Computed values

Formula, System, Functional, Remark, "Equilibrium monomer fraction at 100 °C (log10, fraction of formula units)", "Equilibrium monomer fraction at 200 °C (log10, fraction of formula units)", "Equilibrium monomer fraction at 300 °C (log10, fraction of formula units)", "Equilibrium monomer fraction at 400 °C (log10, fraction of formula units)"
gaseous MoOCl4, 10 Pa in 100 Pa of N2, PBE0-D3(BJ), not checked against measurements, 0.0, 0.0, 0.0, 0.0
gaseous Al(N(CH3)2)3, at 10 Pa with 100 Pa N2 as the bath gas, ωB97M-V//PBE0-D3(BJ), not checked against measurements, -7.1, -4.1, -2.1, -0.8
gaseous MoBr4, at 10 Pa with 100 Pa N2 as the bath gas, ωB97M-V//PBE0-D3(BJ), not checked against measurements; a ground state's spin is unsure, 0.0, 0.0, 0.0, 0.0
gaseous TaF5, at 10 Pa with 100 Pa N2 as the bath gas, PBE0-D3(BJ), not checked against measurements, -0.2, 0.0, 0.0, 0.0
gaseous RuOF4, at 10 Pa with 100 Pa N2 as the bath gas, PBE0-D3(BJ), not checked against measurements, 0.0, 0.0, 0.0, 0.0
gaseous TaBr5, at 10 Pa with 100 Pa N2 as the bath gas, ωB97M-V//PBE0-D3(BJ), not checked against measurements, 0.0, 0.0, 0.0, 0.0
gaseous RuCl2(CO)3, at 10 Pa with 100 Pa N2 as the bath gas, r²SCAN-D4//PBE0-D3(BJ), not checked against measurements, -6.0, -3.1, -1.3, -0.1
gaseous CuCl, at 10 Pa with 100 Pa N2 as the bath gas, ωB97M(2)//PBE0-D3(BJ), not checked against measurements, -20.4, -14.2, -10.3, -7.6
gaseous WCl5, at 10 Pa with 100 Pa N2 as the bath gas, r²SCAN-D4//PBE0-D3(BJ), not checked against measurements; spin-orbit coupling is treated only roughly; a ground state's spin is unsure, 0.0, 0.0, 0.0, 0.0
gaseous RuF5, at 10 Pa with 100 Pa N2 as the bath gas, ωB97M(2)//PBE0-D3(BJ), not checked against measurements; a ground state's spin is unsure, -6.7, -3.6, -1.7, -0.3